Simulation summary

r2SCAN+D3(BJ)-ATM gives the (11-20) surface of BaZn2Sb2 [P-3m1] (9.1 Å film) a surface energy of 0.52 J/m².
r2SCAN gives a neutral Cr-on-Ni antisite in L12 CrNi3 [Pm-3m] (32-atom cell, Cr-rich) (remark: doubtful) a formation energy of 0.26 eV.
TM gives substitutional Al on the Pt site (AlPt) in fluorite-type In2Pt (substitution level 1/8) a density of states within about 0.4 eV of the Fermi level of 0.376 states/eV per atom.
sX-LDA gives a 2D form of ordered Hf0.5Zr0.5SSe [Cm, monoclinic] (3 ML) (remark: doubtful) an ionization energy of 6.32 eV.